Computed values

[TiCl₃(OH)(H₂O)₂](aq), distorted octahedral singlet complex; B3LYP-D4/C-PCM with no outer waters; d_min(Ti–Cl): 2.271 Å; longest Ti–Cl bond length: 2.340 Å; bond distance between titanium and the hydroxyl oxygen: 1.772 Å; minimum Ti–O(H2O) bond distance: 2.198 Å; maximum Ti–O(water) bond length: 2.205 Å
aqueous [TiCl₂(H₂O)₄]²⁺ ion, singlet state, octahedral geometry; B3LYP-D4/C-PCM with no outer waters; d_min(Ti–Cl): 2.210 Å; longest Ti–Cl bond length: 2.219 Å; minimum Ti–O(H2O) bond distance: 2.023 Å; maximum Ti–O(water) bond length: 2.078 Å